{"formula": "monoclinic ZrO2", "sg": "P21/c", "case": "-3.6% uniaxial strain along [010]", "xc": "PET-OMat-S (machine-learned potential)", "E_strained − E_unstrained [meV per atom]": 10.43, "uniaxial stress (+ tensile, − compressive) [GPa]": -7.976}
{"formula": "GeSi5Sn4", "sg": "I-4m2, #119", "xc": "SCAN", "harmonic average of the effective mass of holes over crystal directions [mₑ]": 0.111}